Simulation summary

the Pb2SnSe3 (010) surface (Cmmm) (9.1 Å thick film) was studied in DFT-PBEsol, where its ionization potential (IP) equals 4.1 eV. Within DFT-r2SCAN, the TbAgTe2 (100) surface (P-421m) (3.5 Å thick film) (remark: not the ground state) is found to have an ionization potential (IP) of 5.2 eV. A neutral V vacancy in a sheet of VPO5 (28-atom cell) was studied in DFT-r2SCAN (remark: doubtful), where its ionization potential (IP) equals 8.3 eV. Within r2SCAN+rVV10, the HgGa4As4S (11-20) surface (R3m) (8.0 Å thick film) is found to have an ionization potential (IP) of 5.5 eV. the ordered Mg0.4Cd0.6Te (100) surface (Imm2) (9.2 Å thick film) was studied in TM, where its ionization potential (IP) equals 5.6 eV. Within DFT-PBEsol, the CdZnSSe (100) surface (Pmn21) (14.2 Å thick film) is found to have an ionization potential (IP) of 5.8 eV. the Mg2CdHgSe4 (010) surface (Cm) (10.7 Å thick film) was studied in DFT-PBEsol, where its ionization potential (IP) equals 5.9 eV. Within DFT-HSE06, the CdHg4S2Se3 (100) surface (Imm2) (8.5 Å thick film) is found to have an ionization potential (IP) of 6.0 eV. the orthorhombic perovskite CdSnO3 (100) surface (5.6 Å thick film) was studied in DFT-r2SCAN, where its ionization potential (IP) equals 6.4 eV. the Rb2PdO2 (010) surface (Cmc21) (11.2 Å thick film) was studied in DFT-PBEsol, where its ionization potential (IP) equals 1.9 eV. A sheet of FeMoO4Cl (P4/nmm) (thickness of 2 layers) was studied in TASK (remark: not the ground state), where its ionization potential (IP) equals 8.8 eV. Within HSE03, the InGa2BAs4 (11-20) surface (R3m) (7.8 Å thick film) is found to have an ionization potential (IP) of 5.1 eV.